First-principles data

rev-vdW-DF2 gives the reaction H2O* → OH* + H* on Si-terminated NbSi2(10-12) (remark: this method missed its lab check; a lower path, on which other bonds change too, may exist) an activation barrier from the adsorbed reactant of 0.60 eV and an energy of the transition state relative to the gas-phase reactant of 0.13 eV.